Calculated properties

Cr3Fe (space group Cmcm), -1.6% biaxial strain in the (001) plane; r²SCAN; net moment 0.56 μB per atom
C6H18B3Cl6N3Pb3 (space group #161); rVV10 (remark: doubtful); hole mass (harmonic mean over directions) 1.563 m_e
Ti2FeIr2PdZn2 (space group #115); PBEsol; elastic constant C33 269.4 GPa; elastic constant C44 122.1 GPa; Poisson's ratio (Hill average) 0.325; longitudinal speed of sound in a polycrystal 5.317 km/s; transverse speed of sound in a polycrystal 2.707 km/s; elastic Debye temperature 379.2 K
HfTa2Pt2S10 (space group #12), 4.5 GPa; rev-vdW-DF2; calculated band gap 0.00 eV